Calculated properties

Formula	Symmetry	System	Functional	Remark	Result
RuAl	Pm-3m	suspended (111)-oriented film, 1.12 nm in thickness,, 13 atomic layers, both faces Al-terminated, with 6.5 N atoms/nm² adsorbed in an ordered layer on the top face, 300 K, current along [1-21]	r²SCAN	not checked against measurements; the adsorbed layer is unstable against desorbing as molecules	ballistic conductance divided by width (G<sub>b</sub>/W) 8.93 G₀/nm; specific ballistic conductance G<sub>b</sub>/A 0.618 ×10¹⁵ S/m²; ratio of ballistic conductance per cross-sectional area to that of the bulk 0.452; σ/σ<sub>bulk</sub> (same constant τ) 0.208; fraction of the adsorbate-free film's ballistic conductance along the same lattice direction 0.848
CoSi2	Fm-3m	free-standing 0.75 nm thick (110) film, 4 atomic layers, with 5 N atoms/nm² adsorbed in an ordered layer on the top face, 300 K, current along [001]	PBEsol on rescaled r2SCAN geometries	not checked against measurements	ballistic conductance divided by width (G<sub>b</sub>/W) 4.48 G₀/nm; specific ballistic conductance G<sub>b</sub>/A 0.462 ×10¹⁵ S/m²; ratio of ballistic conductance per cross-sectional area to that of the bulk 0.574; σ/σ<sub>bulk</sub> (same constant τ) 0.220; fraction of the adsorbate-free film's ballistic conductance along the same lattice direction 0.688
NiAl	Pm-3m	suspended (110)-oriented film, 3.04 nm in thickness,, 15 atomic layers, with 8.6 O atoms/nm² adsorbed in an ordered layer on the top face, 300 K, current along [001]	r²SCAN	not checked against measurements	ballistic-limit G/W (chemical potential shift Δμ = -0.2 eV) 32.1 G₀/nm; ballistic-limit G/W (chemical potential shift Δμ = -0.1 eV) 32.7 G₀/nm; ballistic-limit G/W (chemical potential shift Δμ = +0.1 eV) 31.3 G₀/nm; ballistic-limit G/W (chemical potential shift Δμ = +0.2 eV) 30.6 G₀/nm
Mo3Si	Pm-3n	free-standing 0.46 nm thick (111) film, 7 atomic layers, both faces Si-terminated, 300 K, current along [10-1]	PBEsol on rescaled r2SCAN geometries	not checked against measurements	ballistic conductance divided by width (G<sub>b</sub>/W) 1.77 G₀/nm; specific ballistic conductance G<sub>b</sub>/A 0.301 ×10¹⁵ S/m²; ratio of ballistic conductance per cross-sectional area to that of the bulk 0.391; σ/σ<sub>bulk</sub> (same constant τ) 0.0978